{"formula": "amorphous SiO2 film surface with an areal OH density of 4.1/nm²", "case": "reaction [C2H3O2]* + HfCl4 → Cl* + [C2H3O2]HfCl3 at a full inhibitor layer of acetic acid (bound by AcOH + OH* → C2H3O2* + H2O; 3.4 per nm²), lateral cell area: 1.45 nm²", "xc": "optB88-vdW//r²SCAN+rVV10", "remark": "not checked against measurements; an unconfirmed saddle; one patch of a glass that a learned potential made; the slab has a lower form", "transition-state energy referenced to the reactants at infinite separation [eV]": -0.10, "activation energy from the adsorbed state [eV]": 1.27}
{"formula": "bare Ru(0001) surface", "case": "reaction RuO4 → RuO3* + O*, lateral cell area: 1.01 nm²", "xc": "rev-vdW-DF2//r²SCAN+rVV10", "remark": "r2SCAN+rVV10 missed its lab check on barriers; a higher saddle may lie on the way; other bonds change too; the path was followed in a higher electronic state", "transition-state energy referenced to the reactants at infinite separation [eV]": -4.54, "maximum barrier from a local minimum on the reaction path [eV]": 0.00}
{"formula": "amorphous Si3N4 with 4.3 NH2 and 4.3 NH per nm²", "case": "reaction N-H* + HfCl4 → N-HfCl3* + HCl at a full inhibitor layer of CF3COOH (bound by CF3COOH + NH2* → C2O2F3* + NH3; 3.4 per nm²), 1.16 nm² cell", "xc": "HSE06-D3(BJ)//r²SCAN+rVV10", "remark": "not checked against measurements; from a constrained structure, not a true saddle; its edge-sharing tetrahedra may be unusually reactive; one patch of a glass that a learned potential made; the slab has a lower form", "transition-state energy referenced to the reactants at infinite separation [eV]": 0.40, "activation energy from the adsorbed state [eV]": 1.43, "TS energy on the inhibited surface relative to that on the uninhibited surface, each at its best site [eV]": 1.90}
{"formula": "amorphous HfO2 film surface with an areal OH density of 6.7/nm²", "case": "reaction O-H* + Hf(NMe2)4 → O-Hf(NMe2)3* + HNMe2 (Hf(NMe2)4 = tetrakis(dimethylamido)hafnium) at a full inhibitor layer of 3-hexyne (bound by hexyne + H* → C6H11*; 2.5 per nm²), lateral cell area: 1.19 nm²", "xc": "HSE06-D3(BJ)//r²SCAN+rVV10", "remark": "not checked against measurements; a surface atom is drawn up, over an unknown barrier; an unconfirmed saddle; one patch of a glass that a learned potential made; the top may be a constrained point on the way into the layer", "transition-state energy referenced to the reactants at infinite separation [eV]": 1.00, "activation energy from the adsorbed state [eV]": 1.79, "TS energy on the inhibited surface relative to that on the uninhibited surface, each at its best site [eV]": 3.05}